We ran DD-r²SCANH on MgAl2SiN4 (I-42m) and found that its computed band gap is 5.51 eV.